Q: What does r²SCAN+rVV10//rev-vdW-DF2 give for adsorbed CH2N on Cu(111) (remark: the same calculation in rev-vdW-DF2 missed its lab check)?
A: The formation energy relative to CH4(g), NH3(g) and H2(g) is 2.11 eV.

Q: What does HSE06 on r²SCAN geometries give for an O atom (bonded to 1 In and 2 Ga; 2.84 Å from the defect) at an O vacancy holding one H (charge -1; as H on metal; the missing O was bonded to 3 In and 1 Ga; nearest metals Ga at 1.3 Å, In at 1.7 Å, In at 2.6 Å, In at 2.6 Å and In at 3.7 Å) in amorphous In-Ga oxide (In:Ga = 3:1) (remark: such values missed their lab check; a learned potential made the glass; metals trap two of the electrons, and in HSE06 such forms are almost never as stable as charge +1)?
A: The ¹⁷O quadrupolar coupling constant C_Q is 5.88 MHz.

Q: What does r²SCAN+rVV10 give for one In atom on free-standing monolayer 1T-PtS2 with one S vacancy in the upper face (where it lands from above)?
A: The Bader charge of In is 0.61 e, the Hirshfeld-partitioned spin magnetization on In is 0.02 μB, the total spin moment of the cell is 1 μB and the shortest In–Pt interatomic distance is 3.02 Å.

Q: What does ωB97M-V//ωB97X-D3(BJ) give for the gas-phase dissociation GeMe2(vinyl)⁺ → GeMe(vinyl)⁺ + CH3 (remark: not checked against measurements)?
A: The energy change on dissociation at 0 K is 3.60 eV.

Q: What does optB88-vdW//rev-vdW-DF2 give for an adlayer of atomic Si on Ru/Si-terminated CsCl-type RuSi(110) (0.97 nm² cell) (remark: not checked against measurements; lies above a mixture of thinner and denser layers in rev-vdW-DF2)?
A: The adsorbate formation energy averaged over the layer, 4.1 nm⁻², with chemical potentials set by SiH4(g) and H2(g) is -0.16 eV, the adsorbate formation energy averaged over the layer, 6.2 nm⁻², with chemical potentials set by SiH4(g) and H2(g) is -0.16 eV and the adsorbate formation energy averaged over the layer, 8.2 nm⁻², with chemical potentials set by SiH4(g) and H2(g) is -0.19 eV.

Q: What does harmonic transition-state theory on RPBE//rev-vdW-DF2 give for SiClI_ads → SiCl_ads + I_ads on silicon-terminated NiSi2(111) (remark: no saddle, as the path falls straight to the products)?
A: The log10 kf(200 °C) in s⁻¹ is 12.6, the log10 kf(300 °C) in s⁻¹ is 12.6, the log10 kf(400 °C) in s⁻¹ is 12.5 and the log10 of the backward rate constant in site⁻¹ s⁻¹ at 300 °C and unit coverages is 10.6.

Task: estimate the r²SCAN with a full core hole result for an O atom (neighbours Zn at 1.93 Å (which has 4 O), In at 2.05 Å (5 O), In at 2.17 Å (5 O)) in amorphous oxide with a metal composition of In:Ga:Zn = 1:1:2 (defect-free, quenched sample 2, 1 eV broadening, energy scale calibrated to ZnO's measured peak) (remark: not checked against measurements; a learned potential made the glass).
Answer: O K-edge XAS peak cross-section (1st of 2 peaks) 1.02 Mb and O K-edge XAS peak cross-section (peak 2 of 2) 0.78 Mb

Q: What does RPBE on rescaled rev-vdW-DF2 geometries give for C adsorbed on Si-terminated CoSi2(111) (2.0 C atoms/nm², most stable site) (remark: the same calculation in rev-vdW-DF2 missed its lab check on pure metals; the thin clean slab is slightly more stable with its upper planes slid)?
A: The adsorption energy of carbon with respect to gaseous CH4 less 2 H2 (negative values are exothermic) is 3.51 eV.